Calculated properties

According to DFT (PBE), hexagonal MnRuAs (P-62m) has a calculated energy band gap of 0.00 eV.